1. diamond cubic elemental silicon, Cr–Al defect pair (Crᵢ–Al_{Si}), charge +1, spin 2, about Cs symmetry, nucleus: Si with 4 Si at 2.33 to 2.36 Å, 4.86 Å from the atom with the most spin, mean of 2 alike: DD-PBE0 on HSE06 geometries (remark: the isotropic part lacks core polarization) isotropic ²⁹Si hyperfine coupling a -5.67 MHz, axial ²⁹Si hyperfine coupling b (A∥ = a + 2b) -0.46 MHz